Simulation summary

r2SCAN run on diyttrium triselenide (101̄1) (R3̄c, no. 167), film thickness 8.8 Å finished: ionization energy = 6.70 eV
SCAN run on LuScB2O6 (R-3) finished: calculated bandgap energy = 5.07 eV
SevenNet-l3i5 (machine-learned potential) run on ScCoPdAl (110) (F4̄3m, no. 216), film thickness 6.5 Å finished: surface formation energy = 1.29 J/m2
PBEsol run on MoPt₃Pd₃ (P6₃/m, no. 176) finished: lowest optical-branch frequency at the BZ center (negative for an imaginary mode) = 83.78 cm^-1
PBEsol run on Co₇Pt₆ (101̄1) (R3̄m, no. 166), film thickness 4.0 Å finished: net magnetization = 1.23 Bohr magnetons per atom
BEEF-vdW run on Zr₄IrRhCo₂ (Amm2, no. 38) finished: mean density of states in a window of roughly ±0.4 eV centred on EF = 0.694 states/eV per atom, enthalpy of mixing ΔH_mix from the Cmcm end members Zr₂IrCo and Zr₂RhCo = -0.408 meV per atom
PBEsol run on lithium zirconium oxide (010) (Cmmm, no. 65), film thickness 19.0 Å finished: CBM depth below vacuum = 2.37 eV
PBEsol run on HgZn3Se2Te2 (R3m), Fe substituting for Zn (site 2 of 3), 1 in 12 (remark: doubtful: the moment doesn't fit the electron count, so bands are partly filled on this k-mesh) finished: total magnetic moment per cell = 3.654 μB, maximum site-projected spin moment = 3.122 μB
MACE-MPA-0 (machine-learned potential) run on Au2CdO4 (I41/a) finished: second-order elastic constant C44 = 39.66 GPa, highest Γ-point phonon frequency of the simulation cell = 568.0 cm^-1, VRH Poisson's ratio = 0.334, speed of sound (longitudinal, polycrystalline) = 3.899 km s⁻¹, speed of sound (shear waves, polycrystal) = 1.946 km s⁻¹, Debye temperature from elastic constants = 273.4 K
r2SCAN run on VSe (Cmcm), Fe substituting for V, 1 in 16 finished: a-axis length = 3.833 Å, unit-cell parameter b = 6.387 Å, c-axis lattice parameter = 6.027 Å, doped-site bond distance d_avg, averaged over the 6 nearest neighbours = 2.638 Å, lattice volume change on a per-atom basis = -0.164 %
PBEsol run on Sc₃RuRh₂Ga₃ (P6̄2m, no. 189) finished: mean density of states in a window of roughly ±0.4 eV centred on EF = 0.714 states/eV per atom
r2SCAN run on SrSn₂ (P3̄m1, no. 164), Pb atom occupying a Sn lattice site (PbSn), site fraction 1/18 finished: substitutional energy = 0.14 eV
r2SCAN run on Y2BiO2 (I4/mmm), Ga substituting for Bi, 1 in 5 finished: substitutional energy = 1.58 eV
PET-OMAD-S (machine-learned potential) run on BaLaAgS₃ (Cmcm, no. 63), Se atom occupying a S lattice site (SeS) (5-fold site), site fraction 1/18 finished: substitutional energy = 0.15 eV
PBEsol run on Ta2TiSi3C6 (P3m1) finished: mean density of states in a window of roughly ±0.4 eV centred on EF = 0.310 states/eV per atom
r2SCAN run on BaAu2 (I41/amd), (110) surface, 6.3 Å film finished: surface formation energy = 0.52 J/m2